DFT results

Calculations on adsorbed atomic cobalt on Co/Si-terminated CoSi2(110) (1.21 nm² cell) with rev-vdW-DF2 (remark: not checked against measurements; the surface itself rearranges; lies above a mixture of thinner and denser layers in rev-vdW-DF2; may be far too high, as forms that rebuild the surface were set aside) yield an adlayer formation energy per adsorbate at 19.8/nm², with bulk Co as the reference state of 0.22 eV.
With rev-vdW-DF2, we obtain for an adlayer of atomic H on Si-terminated tetragonal MoSi2(112) (1.24 nm² cell) (remark: not checked against measurements; the surface itself rearranges) an average formation energy per adsorbate at a coverage of 14.5 nm⁻², relative to gas-phase H2 of -0.18 eV, an average formation energy per adsorbate at a coverage of 16.9 nm⁻², relative to gas-phase H2 of -0.13 eV and an average formation energy per adsorbate at a coverage of 19.4 nm⁻², relative to gas-phase H2 of -0.09 eV.
Calculations on IrAl(110) slab with Al/Ir termination and an Al(CH3) adsorbate layer (1.02 nm² cell) with rev-vdW-DF2 (remark: not checked against measurements) yield an average formation energy per adsorbate at a coverage of 1.0 nm⁻², relative to bulk Al and gas-phase CH4 and H2 of -1.29 eV, an average formation energy per adsorbate at a coverage of 2.9 nm⁻², relative to bulk Al and gas-phase CH4 and H2 of -1.26 eV, an average formation energy per adsorbate at a coverage of 3.9 nm⁻², relative to bulk Al and gas-phase CH4 and H2 of -1.23 eV, an average formation energy per adsorbate at a coverage of 5.9 nm⁻², relative to bulk Al and gas-phase CH4 and H2 of -1.15 eV, an average formation energy per adsorbate at a coverage of 6.8 nm⁻², relative to bulk Al and gas-phase CH4 and H2 of -1.03 eV and an average formation energy per adsorbate at a coverage of 7.8 nm⁻², relative to bulk Al and gas-phase CH4 and H2 of -0.88 eV.
Calculations on surface-bound CH2CHCH2 on the (0001) facet of ruthenium (1.02 nm² cell) with optB88-vdW//rev-vdW-DF2 yield a mean formation energy per adsorbate at 6.9 per nm², against CH4(g) and H2(g) of 2.88 eV.